First-principles data

When a bilayer of GaSe-type GaInS2 (S-In-Ga-S from the bottom) on GaSe-type GaInS2 (S-Ga-In-S from the bottom) sliding from AbbA BccB to AbbA CaaC stacking (stacking written from the bottom layer up, anion sites capitalized) is calculated with r2SCAN+rVV10 (remark: not checked against measurements), the sliding barrier per area is 1.206 meV/Å², the 2D elastic constant C11 of one layer is 77.9 N/m and the 2D elastic constant C12 of one layer is 22.3 N/m. When In2SeTe (GaSe structure) bilayer, layers ordered Se-In-In-Te then Te-In-In-Se going up, under AbbA BccB → AbbA CaaC sliding (stacking written from the bottom layer up, anion sites capitalized) is calculated with r2SCAN+rVV10 (remark: not checked against measurements), the sliding barrier per area is 1.268 meV/Å², the peak interlayer shear stress is 266 MPa, the 2D elastic constant C11 of one layer is 54.2 N/m and the 2D elastic constant C12 of one layer is 15.0 N/m.